Simulation summary

Compound	Space group	Method	Result
GaInPAs	R3m, #160	PBE	unit-cell edge length a 4.141 Å; lattice constant c 20.28 Å; crystal density 4.805 g/cm³; mean nearest-neighbour distance 2.460 Å; distance from gallium to the closest atom in its first coordination shell 2.382 Å; maximum first-shell Ga–neighbour separation r_max 2.523 Å
In3PAs2	Imm2, #44	PET-OMat-S (machine-learned potential)	lowest q = 0 optical phonon frequency ν_opt (minus sign if imaginary) 53.94 cm^-1